Simulation summary

* orthorhombic Mg<sub>3</sub>Fe<sub>2</sub>O<sub>7</sub> (Cmc2<sub>1</sub>), (110) surface, outermost layer O, subsurface Mg and O: r²SCAN+U offset of the empty surface band minimum below the bulk CBM 0.37 eV, direction-averaged surface stress (tensile positive) 3.2 N/m
* cubic Ca<sub>3</sub>AsN, (110) surface, outermost layer half a layer of Ca, subsurface CaAsN: r2SCAN (remark: The ionisation energy lies outside the usual range, so it may be wrong) offset of the empty surface band minimum below the bulk CBM 0.56 eV, direction-averaged surface stress (tensile positive) 0.6 N/m
* orthorhombic NaCdVO<sub>4</sub> (Cmcm), (100) surface, outermost layer O, subsurface NaCdVO<sub>2</sub>: r2SCAN offset of the empty surface band minimum below the bulk CBM 0.41 eV, direction-averaged surface stress (tensile positive) 0.4 N/m
* monoclinic CaCuCrS<sub>3</sub> (P2<sub>1</sub>/m), (10-1) surface, outermost layer Ca, subsurface S: r2SCAN offset of the empty surface band minimum below the bulk CBM 0.13 eV, direction-averaged surface stress (tensile positive) -0.3 N/m
* Tl2Fe3S4 (Ibam), (101) surface, ending in S over S: r2SCAN offset of the empty surface band minimum below the bulk CBM 0.23 eV, direction-averaged surface stress (tensile positive) 0.2 N/m
* SnB4S7 (Pmn21), (210) surface, ending in S over BS and S: r2SCAN offset of the empty surface band minimum below the bulk CBM 0.65 eV, direction-averaged surface stress (tensile positive) -0.2 N/m
* orthorhombic CaSn<sub>2</sub>O<sub>4</sub> (Imma), (110) surface, outermost layer half a layer of Sn, subsurface O: r2SCAN offset of the empty surface band minimum below the bulk CBM 0.35 eV, direction-averaged surface stress (tensile positive) 0.8 N/m
* ZnBeTe2 (I-42d), (110) surface, ending in Te over ZnBe: r²SCAN+rVV10 offset of the empty surface band minimum below the bulk CBM 0.15 eV, direction-averaged surface stress (tensile positive) 0.4 N/m
* triclinic BiZrO<sub>4</sub> (P-1), (010) surface, outermost layer 2 O, subsurface Bi: r2SCAN offset of the empty surface band minimum below the bulk CBM 0.21 eV, direction-averaged surface stress (tensile positive) 1.0 N/m
* pentahydroborite (CaB<sub>2</sub>O(OH)<sub>6</sub>·2H<sub>2</sub>O), (001) surface, outermost layer H, subsurface H, O (out of OH), H, H (out of OH) and O: r²SCAN+rVV10 offset of the empty surface band minimum below the bulk CBM 0.54 eV, direction-averaged surface stress (tensile positive) 0.1 N/m
* cubic TiV<sub>2</sub>O<sub>4</sub> (Fd-3m), (111) surface, outermost layer half a layer of V, subsurface 4 O: r²SCAN+U offset of the empty surface band minimum below the bulk CBM 0.56 eV, direction-averaged surface stress (tensile positive) 0.5 N/m
* chalcopyrite-type ZGP, (001) surface, outermost layer half a layer of P, subsurface ZnGe: r2SCAN offset of the empty surface band minimum below the bulk CBM 0.64 eV, direction-averaged surface stress (tensile positive) 1.1 N/m
* monoclinic CdSbS<sub>2</sub>Br (C2/m), (100) surface, outermost layer Sb, subsurface S: r2SCAN offset of the empty surface band minimum below the bulk CBM 0.80 eV, direction-averaged surface stress (tensile positive) -0.1 N/m
* CaMg2N2 (P-3m1), (0001) surface, ending in Mg over N: r2SCAN offset of the empty surface band minimum below the bulk CBM 1.26 eV, direction-averaged surface stress (tensile positive) 3.2 N/m
* Al2SbAs (I-42d), (001) surface, ending in half a plane of Al over SbAs: r²SCAN+rVV10 offset of the empty surface band minimum below the bulk CBM 0.44 eV, direction-averaged surface stress (tensile positive) 0.2 N/m
* Mg3SeS2 (Immm), (103) surface, ending in Mg3SeS2 over Mg3SeS2: r2SCAN offset of the empty surface band minimum below the bulk CBM 0.19 eV, direction-averaged surface stress (tensile positive) 1.6 N/m